## (-111)-oriented monoclinic HfO2 after surface hydroxylation (2.3 × 10¹⁴ terminal and 2.3 × 10¹⁴ bridging OH groups/cm²), O atom (in C6H15O3Ti; bonded to C and Ti) of the adsorbed product of the step O-Ti(OiPr)3* + H2O → O-Ti(OH)(OiPr)2* + iPrOH (earlier: Ti(OiPr)4 binds at O-H and loses OiPr as iPrOH), 0.76 nm⁻² coverage
r2SCAN ΔSCF on r2SCAN+rVV10 geometries results
remark: not checked against measurements; the product may have lower forms
core-level O 1s binding-energy shift (relative to O bonded to C and Ti in gaseous Ti(OiPr)4): -0.02 eV
initial-state part of the O 1s shift (relative to O bonded to C and Ti in gaseous Ti(OiPr)4): 0.93 eV
final-state (screening) part of the O 1s shift (relative to O bonded to C and Ti in gaseous Ti(OiPr)4): -0.95 eV

## amorphous Ga-Zn oxide (Ga:Zn = 2:1), O atom (of those within 4 Å) whose 1s level changes most at an O vacancy holding one H (charge -1; with two electrons trapped on metals)
LAK ΔSCF on r2SCAN geometries results
remark: not checked against measurements; a learned potential made the glass; without the cell's charged background, about 0.2 eV higher per unit of positive charge; some sites may ionize in a larger cell; some sites include a lasting rearrangement of the glass
core-level O 1s binding-energy shift (relative to its element's mean in the defect-free film, mean over the 4 sites where it's bonded to 1 Ga and 2 Zn): -0.90 eV

## amorphous GaZnO_x (Ga/Zn = 1/2), O atom (neighbours Ga at 1.83 Å (which has 4 O), Ga at 1.84 Å (4 O), Zn at 2.13 Å (4 O); 3.5 Å from the defect) at an O vacancy (charge +2; the missing O was bonded to 1 Ga and 2 Zn; nearest metals Ga at 1.9 Å, Zn at 2.6 Å, Zn at 3.0 Å, Ga at 3.0 Å and Zn at 3.6 Å)
LAK ΔSCF on r2SCAN geometries results
remark: not checked against measurements; a learned potential made the glass; without the cell's charged background, about 0.2 eV higher per unit of positive charge
core-level O 1s binding-energy shift (relative to its element's mean in the defect-free film): -0.30 eV

## amorphous mixed oxide of indium, gallium and zinc in the atomic proportions 1:1:4, hydroxyl's O at interstitial H (charge +1)
LAK ΔSCF on r2SCAN geometries results
remark: a learned potential made the glass; without the cell's charged background, about 0.2 eV higher per unit of positive charge; most sites include a lasting rearrangement of the glass
core-level O 1s binding-energy shift (relative to its element's mean in the defect-free film, mean over 23 sites): 1.55 eV
core-level O 1s binding-energy shift (relative to its element's mean in the defect-free film, lowest of 23 sites): 0.39 eV
core-level O 1s binding-energy shift (relative to its element's mean in the defect-free film, highest of 23 sites): 2.27 eV
core-level O 1s binding-energy shift (relative to its element's mean in the defect-free film, mean over the 4 sites where it's bonded to 1 Ga and 2 Zn): 1.81 eV
core-level O 1s binding-energy shift (relative to its element's mean in the defect-free film, mean over the 6 sites where it's bonded to 1 In and 2 Zn): 1.49 eV
core-level O 1s binding-energy shift (relative to its element's mean in the defect-free film, mean over the 5 sites where it's bonded to 3 Zn): 1.43 eV

## α-quartz SiO2 in P3221, Na–Al defect pair (Na_{i}–Al_{Si}), charge 0, atom: O with 1 Si at 1.59 Å, 1 Al at 1.76 Å and 1 Na at 2.16 Å, 1.8 Å from the defect
HSE06 ΔSCF on r2SCAN geometries results
remark: such values missed their lab check
core-level O 1s binding-energy shift (relative to the perfect crystal): -0.96 eV

## (001)Ge/GeO2 structure, O atom (bonded to 2 Ge at 1.72 to 1.73 Å with an angle of 158°; 3.6 Å from the defect's centre; 2.9 Å into the amorphous GeO2 from the interface) at a Ge dangling bond (backed by two Ge and one O) with added F (charge 0; 0.1 Å into the Ge from the interface) in a stack
r2SCAN ΔSCF on HSE06 geometries results
remark: atoms' shifts narrowly missed their lab check; one small model of the interface
core-level O 1s binding-energy shift (relative to the mean line inside the amorphous GeO2 without the defect): -0.18 eV

## amorphous mixed oxide of indium, gallium and zinc in the atomic proportions 1:3:2, O atom (of a hydroxyl; neighbours Ga at 2.05 Å (which has 3 O), Zn at 2.11 Å (4 O), In at 2.34 Å (6 O); H at 0.983 Å; 0.98 Å from the defect) at interstitial H (charge -1; as a hydroxyl; nearest metals Ga at 2.3 Å, Zn at 2.4 Å, Zn at 2.7 Å, In at 2.8 Å and Ga at 2.8 Å)
r2SCAN ΔSCF results
remark: a learned potential made the glass; metals trap two of the electrons, and in HSE06 such forms are almost never as stable as charge +1; includes a lasting rearrangement of the glass; without the cell's charged background, about 0.2 eV higher per unit of positive charge
core-level O 1s binding-energy shift (relative to its element's mean in the defect-free film): 1.38 eV

## amorphous Al2O3 between TaN(001) electrodes, O atom (bonded to 3 Al at 1.81 to 1.99 Å and 1 Ta at 2.19 Å; 2.0 Å into the amorphous Al2O3 from the electrode's outer plane) in a stack
LAK ΔSCF on r2SCAN geometries results
remark: atoms' shifts narrowly missed their lab check; one small model of the interface; the stack has a lower, rebuilt form; the shift's zero is unsure by a few tenths of an eV
core-level O 1s binding-energy shift (relative to the mean line 3 to 5.5 Å from the metal in the amorphous Al2O3): -0.44 eV

## (001)Si/SiO2 structure, O atom (bonded to 2 Si at 1.62 to 1.63 Å with an angle of 129°; 4.1 Å from the defect's centre; 2.1 Å into the amorphous SiO2 from the interface) at an O dangling bond (backed by one Si) with added CH3 (charge 0; 4.8 Å into the amorphous SiO2 from the interface) in a stack
PBEsol ΔSCF on HSE06 geometries results
remark: atoms' shifts narrowly missed their lab check; one small model of the interface
core-level O 1s binding-energy shift (relative to the same atom without the defect): -0.32 eV
initial-state part of the O 1s shift (relative to the same atom without the defect): -0.38 eV
final-state (screening) part of the O 1s shift (relative to the same atom without the defect): 0.06 eV

## bixbyite In2O3, Zr–Mg defect pair (Zr_{In}–Mg_{In}), charge 0, on the In site with 6 O at 2.18 Å and the In site with 6 O at 2.13 to 2.23 Å, atom: O with 2 In at 2.13 to 2.20 Å, 1 Zr at 2.14 Å and 1 Mg at 2.20 Å, 2.1 Å from the defect
r2SCAN ΔSCF results
remark: such values missed their lab check
core-level O 1s binding-energy shift (relative to the perfect crystal): -0.10 eV
initial-state part of the O 1s shift (relative to the perfect crystal): -0.29 eV
final-state (screening) part of the O 1s shift (relative to the perfect crystal): 0.19 eV

## amorphous mixed oxide of indium, gallium and zinc in the atomic proportions 10:1:1, O atom (neighbours In at 2.12 Å (which has 6 O), In at 2.15 Å (5 O), In at 2.20 Å (6 O), In at 2.27 Å (5 O)), quenched sample no. 7, free of defects
r2SCAN ΔSCF results
remark: not checked against measurements; a learned potential made the glass
core-level O 1s binding-energy shift (relative to its element's mean in the defect-free film): -0.09 eV

## clean Pt(111) surface, O atom (in C12H9Co2O6; bonded to C; O-C 1.14 Å; one of 2 alike) of reacted dicobalt hexacarbonyl tert-butylacetylene (split into C12H9Co2O6 (on Pt) and H (on Pt)), 0.94 nm⁻² coverage
RPBE ΔSCF on r2SCAN+rVV10 geometries results
remark: not checked against measurements; other products may be lower; a charge-transfer final state, so the main line may lie higher
core-level O 1s binding-energy shift (relative to O bonded to C in gaseous CCTBA, after adding the adsorbate-free surface's work function): -1.35 eV

## amorphous InGaO_x (In/Ga = 1/2), O atom (of a hydroxyl; neighbours Ga at 1.91 Å (which has 5 O), Ga at 2.07 Å (5 O), In at 2.31 Å (6 O); H at 1.003 Å; 1.0 Å from the defect) at interstitial H (charge +1; as a hydroxyl; nearest metals Ga at 2.3 Å, Ga at 2.5 Å, Ga at 2.6 Å, In at 2.8 Å and In at 2.9 Å)
HSE06 ΔSCF on r2SCAN geometries results
remark: a learned potential made the glass; without the cell's charged background, about 0.2 eV higher per unit of positive charge
core-level O 1s binding-energy shift (relative to its element's mean in the defect-free film): 1.64 eV

## bare (100) face of TiN, O atom (in OH; bonded to H, and to Ti of the surface) of the adsorbed product of the step H2O → OH* + H* (H2O dissociates at a bond to H), 0.86 nm⁻² coverage
RPBE ΔSCF on r2SCAN+rVV10 geometries results
remark: not checked against measurements; the product may have lower forms
core-level O 1s binding-energy shift (relative to O bonded to 2 H in gaseous H2O, after adding the adsorbate-free surface's work function): -6.64 eV

## monoclinic ZrO2 in P21/c, Ta–Si defect pair (Ta_{Zr}–Si_{Zr}), charge -1, atom: O with 1 Ta at 2.05 Å and 2 Zr at 2.13 to 2.20 Å, 2.0 Å from the defect
HSE06 ΔSCF on r2SCAN geometries results
remark: such values missed their lab check
core-level O 1s binding-energy shift (relative to the same site in the perfect crystal): -0.72 eV
core-level O 1s binding-energy shift (relative to the mean over O's sites in the perfect crystal): -0.47 eV

## bare (110) face of NiAl, O atom (bonded to H and C, and to Al of the surface) of intact adsorbed phenol, 1.08 nm⁻² coverage
RPBE ΔSCF on r2SCAN+rVV10 geometries results
remark: not checked against measurements
core-level O 1s binding-energy shift (relative to O bonded to H and C in gaseous phenol, after adding the adsorbate-free surface's work function): -0.85 eV